DFT results

When an isolated pair of neutral H and Na atoms (lowest electronic state found, classical scattering by the repulsive part of the potential, by centre-of-mass energy) is calculated with scalar-relativistic Hartree-Fock (remark: not checked against measurements), the σMT(E = 100 eV) is 0.471 Å², the σMT(E = 300 eV) is 0.185 Å² and the σMT(E = 1000 eV) is 0.0526 Å².
When a pair of neutral Ti and Rh atoms in vacuum (CM-frame energies, classical scattering off the repulsive wall of the lowest electronic state found) is calculated with scalar-relativistic PBE0 (remark: not checked against measurements), the σMT(E = 100 eV) is 3.62 Å², the σMT(E = 300 eV) is 2.36 Å², the σMT(E = 1000 eV) is 1.35 Å² and the σMT(E = 3000 eV) is 0.692 Å².